compound, case, method, remark, EF − EV [eV], absorption-edge blueshift [eV], optical m* for n-type carriers [m_e], Drude plasma frequency [eV]
"I-doped ZnO (P63mc, 1.39% of O sites substituted, 5.9×10²⁰ cm⁻³)", "periodic array of neutral dopants, at the undoped r2SCAN lattice, no spin-orbit coupling", LAK on r2SCAN geometries, the same calculation in HSE06 missed its lab check, 2.316, 0.942, 0.397, 1.43
InGaZnO4 (R3m) with Te on 11.1% of the In sites (1.4×10²¹ cm⁻³), "crystal with Ga and Zn in separate layers, periodic array of neutral dopants, at the undoped r2SCAN lattice, site symmetry m, no spin-orbit coupling", r²SCAN, "the same calculation in HSE06 missed its lab check; another form is close in energy, and other methods may prefer it", 3.071, 1.335, 0.515, 1.91